{"compound": "NaTl₃Se₄", "space_group": "P4/nbm", "method": "r2SCAN", "magnetic moment [μB per atom]": 0.00}
{"compound": "AgBeP", "space_group": "F4̄3m", "method": "r²SCAN+rVV10", "magnetic moment [μB per atom]": 0.00}
{"compound": "TaNi2Si2", "space_group": "I4/mmm", "method": "r²SCAN+rVV10", "magnetic moment [μB per atom]": 0.00}
{"compound": "LaPtIn", "space_group": "Pnma", "method": "r2SCAN", "magnetic moment [μB per atom]": 0.00}